Computed values

At the r2SCAN meta-GGA level, Si2CGe (space group P3m1) (+1.6% biaxial strain in the (0001) plane) shows a density of states within about 0.2 eV of the Fermi level of 0.160 states/eV per atom, a mean Fermi velocity of 4.165 10⁵ m/s, a Drude plasma energy (along c) of 1.573 eV, a resistivity times mean free path, ρλ (mean over directions) of 44.17 10⁻¹⁶ Ω m², a resistivity times mean free path, ρλ (in the basal plane) of 36.29 10⁻¹⁶ Ω m² and a resistivity times mean free path, ρλ (along c) of 78.07 10⁻¹⁶ Ω m².
At the HSE06 hybrid DFT level, Ni4AgAl5 (space group P4/mmm) shows a density of states within about 0.2 eV of the Fermi level of 0.260 states/eV per atom.
At the r2SCAN meta-GGA level, Pt3GeSi2 (space group Cm) shows a density of states within about 0.2 eV of the Fermi level of 0.363 states/eV per atom, a Drude plasma energy (mean over directions) of 6.120 eV and a resistivity times mean free path, ρλ (mean over directions) of 11.20 10⁻¹⁶ Ω m².
At the r2SCAN meta-GGA level, SrNiCuSi (space group P63mc) shows a density of states within about 0.2 eV of the Fermi level of 0.421 states/eV per atom.
At the r2SCAN meta-GGA level, RhCuAl4 (space group R-3m) shows a density of states within about 0.2 eV of the Fermi level of 0.344 states/eV per atom, a Drude plasma energy (mean over directions) of 6.951 eV, a Drude plasma energy (in the basal plane) of 7.288 eV, a Drude plasma energy (along c) of 6.221 eV, a resistivity times mean free path, ρλ (mean over directions) of 9.958 10⁻¹⁶ Ω m² and a resistivity times mean free path, ρλ (in the basal plane) of 9.042 10⁻¹⁶ Ω m².
At the DFT (PBEsol) level, RhPt5 (space group Cmmm) (biaxially strained by -3% in the (010) plane) shows a density of states within about 0.2 eV of the Fermi level of 1.771 states/eV per atom, an energy relative to the unstrained cell of 31.46 meV/atom and a mean in-plane stress, positive in tension of -11.98 GPa.
At the HSE06 hybrid DFT level, TiTaZrAl5 (space group P4/mmm) shows a density of states within about 0.2 eV of the Fermi level of 0.350 states/eV per atom, a shear modulus (Hill average) of 83.73 GPa, a Young's modulus (Hill average) of 204.6 GPa, an elastic constant C11 of 196.0 GPa, an elastic constant C12 of 115.1 GPa and an elastic constant C13 of 61.64 GPa.
At the WC level, CaPtPb2O6 (space group Cmmm) (ε = +4.5% along [100], all other strain components zero) (remark: doubtful: the average over energy may be far from the value at the Fermi level itself, and can even change the other way) shows a density of states within about 0.2 eV of the Fermi level of 0.304 states/eV per atom.